Formula & Symmetry & Method & Result \\
\hline
AgIn$_3$ & R-3m, No. 166 & DFT-r2SCAN & product of resistivity and electron mean free path along the least favourable axis 15.8 ×10⁻¹⁶ Ω m² \\
C$_{13}$H$_{11}$Cl$_2$NO$_2$S & P-1, No. 2 & r2SCAN+rVV10 & n-type DOS effective mass 2.6 m0; conduction-band effective DOS at room temperature 1e+20 cm⁻³; energy separation to the next conduction band 0.14 eV; hole effective mass 11 m0; hole DOS effective mass 8.2 m0; effective density of states in the valence band at room temperature 5.9e+20 cm⁻³ \\
CePa$_3$Se$_8$ & R-3m, No. 166 & r2SCAN+rVV10 & Bader partial charge averaged over Ce sites 1.84 e; Bader partial charge averaged over Pa sites 2.14 e; Bader partial charge averaged over Se sites -1.03 e \\
CaCuAg & P2$_1$/c, No. 14 & DFT-r2SCAN & ⟨V$_{Bader}$⟩(Ca) 14.6 Å3; ⟨V$_{Bader}$⟩(Cu) 20.7 Å3; ⟨V$_{Bader}$⟩(Ag) 26.3 Å3 \\